[r²SCAN] (10-10) Mg3Y3Ir2Au surface (#189), 19.1 Å film: avg. NN distance rNN = 2.775 Å, slab thickness between the outermost nuclei = 17.88 Å, shortest nearest-neighbor distance = 2.603 Å
[PBEsol] MnCo5Ga2 (I4/mmm), (100) surface, 8.0 Å film: avg. NN distance rNN = 2.372 Å, slab thickness between the outermost nuclei = 6.490 Å, shortest nearest-neighbor distance = 2.297 Å
[PBEsol] SrIr2Si2, (100) slab, about 8 Å thick (on the ordered crystal's own axes), with Co for the outermost Ir: avg. NN distance rNN = 2.505 Å, height difference Δz between the highest and lowest atoms = 6.511 Å, nearest-neighbor distance between a substituted site and the rest of the film = 2.271 Å
[HSE06] (010) CsRb4F5 surface (#12), 4.0 Å film: avg. NN distance rNN = 2.620 Å, slab thickness between the outermost nuclei = 2.547 Å, shortest nearest-neighbor distance = 2.606 Å
[r2SCAN+D3(BJ)] Li2ThBr6 (#162), isolated sheet, 1 layer: avg. NN distance rNN = 2.776 Å, height difference Δz between the highest and lowest atoms = 3.126 Å, lattice parameter a = 6.944 Å
[PBEsol] Mn2CoZn, (110) slab, about 8 Å thick, with Mg for the outermost Zn: avg. NN distance rNN = 2.434 Å, height difference Δz between the highest and lowest atoms = 8.337 Å, nearest-neighbor distance between a substituted site and the rest of the film = 2.657 Å
[r²SCAN] Sr4Zn (I4/m), (101) surface, 14.9 Å film: avg. NN distance rNN = 3.274 Å, slab thickness between the outermost nuclei = 14.58 Å, shortest nearest-neighbor distance = 3.182 Å
[PBEsol] (10-10) Y3PtAl3Si2 surface (#189), 17.8 Å film: avg. NN distance rNN = 2.710 Å, slab thickness between the outermost nuclei = 16.71 Å, shortest nearest-neighbor distance = 2.589 Å
[r²SCAN] (110) MoMn2Ga surface (#123), 4.2 Å film (remark: doubtful): avg. NN distance rNN = 2.615 Å, slab thickness between the outermost nuclei = 2.767 Å, shortest nearest-neighbor distance = 2.586 Å
[HSE06] RbKSb2S4 (C2), (100) surface, 11.4 Å film: avg. NN distance rNN = 2.601 Å, slab thickness between the outermost nuclei = 10.66 Å, shortest nearest-neighbor distance = 2.397 Å
[r2SCAN+rVV10] Cu2CrS4 (I-42m), sheet, 2 layers: avg. NN distance rNN = 2.160 Å, height difference Δz between the highest and lowest atoms = 7.555 Å, average spacing between adjacent layers = 4.997 Å
[r²SCAN] (110) Ti2RuNiSb2 surface (#122), 10.6 Å film: avg. NN distance rNN = 2.488 Å, slab thickness between the outermost nuclei = 9.025 Å, shortest nearest-neighbor distance = 2.341 Å
[r²SCAN] (001) ScNiAl2 surface (#63), 6.6 Å film: avg. NN distance rNN = 2.452 Å, slab thickness between the outermost nuclei = 5.803 Å, shortest nearest-neighbor distance = 2.370 Å
[r²SCAN] Y4Ag (I4/mmm), (101) surface, 10.4 Å film: avg. NN distance rNN = 3.181 Å, slab thickness between the outermost nuclei = 9.483 Å, shortest nearest-neighbor distance = 2.991 Å
[r²SCAN] (0001) MgGa2 surface (#194), 3.4 Å film: avg. NN distance rNN = 2.621 Å, slab thickness between the outermost nuclei = 2.540 Å, shortest nearest-neighbor distance = 2.540 Å
[r²SCAN] (100) NiCu5 surface (#12), 15.0 Å film: avg. NN distance rNN = 2.471 Å, slab thickness between the outermost nuclei = 13.70 Å, shortest nearest-neighbor distance = 2.427 Å
[HSE06] (010) CsNa2F3 surface (#71), 9.1 Å film: avg. NN distance rNN = 2.357 Å, slab thickness between the outermost nuclei = 6.907 Å, shortest nearest-neighbor distance = 2.185 Å
[r²SCAN] (010) TaWMo3 surface (#8), 8.9 Å film: avg. NN distance rNN = 2.665 Å, slab thickness between the outermost nuclei = 6.754 Å, shortest nearest-neighbor distance = 2.639 Å
[r²SCAN] CaAuInGa (Cmc21), (010) surface, 10.5 Å film: avg. NN distance rNN = 2.814 Å, slab thickness between the outermost nuclei = 8.644 Å, shortest nearest-neighbor distance = 2.649 Å
[r²SCAN] SrNiGe2 (R-3m), (11-20) surface, 6.0 Å film: avg. NN distance rNN = 2.580 Å, slab thickness between the outermost nuclei = 4.499 Å, shortest nearest-neighbor distance = 2.354 Å
[r²SCAN] (10-10) Mn2Ga2Sn surface (#164), 11.3 Å film: avg. NN distance rNN = 2.537 Å, slab thickness between the outermost nuclei = 10.44 Å, shortest nearest-neighbor distance = 2.501 Å
[HSE06] Sc2Te3 (P21/m), (010) surface, 10.1 Å film: avg. NN distance rNN = 2.782 Å, slab thickness between the outermost nuclei = 9.211 Å, shortest nearest-neighbor distance = 2.677 Å
[r²SCAN] (100) YPt2Cu surface (#139), 8.2 Å film: avg. NN distance rNN = 2.766 Å, slab thickness between the outermost nuclei = 6.568 Å, shortest nearest-neighbor distance = 2.681 Å
[PBEsol] Ta4SnC2P, (11-20) slab, about 8 Å thick (on the ordered crystal's own axes), with Al for the outermost Sn: avg. NN distance rNN = 2.264 Å, height difference Δz between the highest and lowest atoms = 6.869 Å, nearest-neighbor distance between a substituted site and the rest of the film = 2.921 Å